First-principles data

With r²SCAN, we obtain for TiHfN$_2$ (#166) (face: (0 0 1), rich: N) a surface energy γ of the energetically favored (001) termination at the nitrogen-rich limit of 2.51 J/m2 and a WF of the (001) surface with the termination favored at the nitrogen-rich chemical potential limit of 6.97 eV.